Simulation summary

With hybrid DFT (HSE06), we obtain for Sr2CdBiSb (Cmc21) a volume of 34.7 Å³/atom.

With PET-MAD-S 1.6 (machine-learned potential), we obtain for AgCuIn2TeS3 (Cm) a volume of 24.8 Å³/atom.

Calculations on BaPdAgZn (R3m) with MACE-MPA-0 (machine-learned potential) yield a volume of 25.6 Å³/atom.

With hybrid DFT (HSE06), we obtain for GdY2Zn6Al6 (Fmmm) a volume of 18.6 Å³/atom.

With PET-OMat-S (machine-learned potential), we obtain for RuCo2Ni2Al5 (Amm2) a volume of 12.2 Å³/atom.

Calculations on Ag5Al2 (R-3m) with MACE-MPA-0 (machine-learned potential) yield a volume of 17.3 Å³/atom.

With PET-OMAD-S (machine-learned potential), we obtain for In2SbBi (I-42d) a volume of 36.2 Å³/atom.

Calculations on CdHg2Se3 (Cc) with Stillinger-Weber (force field) yield a volume of 28.0 Å³/atom.

Calculations on TiPt4Au4 (Cm) with EAM (force field) yield a volume of 16.1 Å³/atom.

Calculations on Sc2LiAlGa (Pmc21) with GAM (remark: doubtful: it relaxed to a cell whose proportions differ from the given one's by over 8%) yield a volume of 19.1 Å³/atom.

With MACE-MPA-0 (machine-learned potential), we obtain for CrFePt6 (P4/mmm) a volume of 15.0 Å³/atom.

Calculations on Hf3ZrIr4Sb4 (P-42m) with DFT (LDA) yield a volume of 20.8 Å³/atom.

Calculations on ordered W1.5Mo1.5Al (Pmm2) with HSEsol yield a volume of 14.8 Å³/atom.

Calculations on Ca2SiTeSe3 (Amm2) with PET-OMat-S (machine-learned potential) yield a volume of 28.8 Å³/atom.

With hybrid DFT (HSE06), we obtain for BaBrI (P-62m) a volume of 37.7 Å³/atom.

Calculations on BaCa3Ag4Se2Te2F4 (I4mm) with DFT-PBEsol yield a volume of 20.0 Å³/atom.

With hybrid DFT (HSE06), we obtain for alpha-Mg2C3 a volume of 12.5 Å³/atom.

With hybrid DFT (HSE06), we obtain for VCoGe (Pnma) a volume of 12.4 Å³/atom.

With DFT-PBEsol, we obtain for Pt3Pb7 (Im-3m) a volume of 24.8 Å³/atom.

Calculations on FeNiTi2O6 (R3) with DFT (r2SCAN) yield a volume of 10.2 Å³/atom.

With GFN1-xTB (tight binding), we obtain for Ga2AlInP3As (Cm) a volume of 23.0 Å³/atom.

With WC, we obtain for Na2Pb2S3 (C2/m) a volume of 28.3 Å³/atom.

With DFT (r2SCAN), we obtain for NbNiSi (Pnma) a volume of 13.4 Å³/atom.

With r2SCAN+D3(BJ)-ATM, we obtain for KClF2 (R-3m) a volume of 22.5 Å³/atom.

Calculations on ordered Hf1.5Ti0.5Pt3 (Amm2) with DFT-PBEsol yield a volume of 16.8 Å³/atom.

With DFT (r2SCAN), we obtain for VMnAl2 (F-43m) a volume of 12.7 Å³/atom.

With DFT-PBEsol, we obtain for Na5PO4Te (P4/nmm) a volume of 18.9 Å³/atom.

Calculations on Ba2SrGaO (P4/mmm) with hybrid DFT (HSE06) yield a volume of 30.6 Å³/atom.

Calculations on Ga2Ge2O7 (C2/m) with DFT-PBEsol yield a volume of 11.4 Å³/atom.

With DFT (r2SCAN), we obtain for Au3In3S3Te2Se (Cm) (remark: doubtful: this method may have relaxed the cell to another structure than the given one) a volume of 28.9 Å³/atom.

Calculations on Pt3Zn2O8 (C2/m) with MACE-MPA-0 (machine-learned potential) yield a volume of 12.0 Å³/atom.

With DFT (r2SCAN), we obtain for V4N3 (I4/mmm) a volume of 9.4 Å³/atom.